First-principles data

Within r2SCAN ΔSCF on r2SCAN+rVV10 geometries, a surface Ni atom (bonded to 4 Si, and to C and Ga of the adsorbate; 0.5 Å above the adsorbate-free surface's top heavy atom) beside intact adsorbed GaMe3 on bare (010) surface of NiSi (space group Pnma, b < a and b < c) (surface coverage 0.89 nm⁻²) (remark: its lab check passed, but had no case like this; the thin slab distorts; the surface is metastable, as it has a lower form; at best metastable, as a reacted form is lower) is found to have a Ni 2p3/2 chemical shift referenced to the substrate's own Ni 2p3/2 line of -0.68 eV, an initial-state contribution to the substrate-referenced nickel 2p3/2 binding-energy shift of -0.60 eV and a core-hole screening contribution to the Ni 2p3/2 BE shift relative to the substrate signal of -0.08 eV.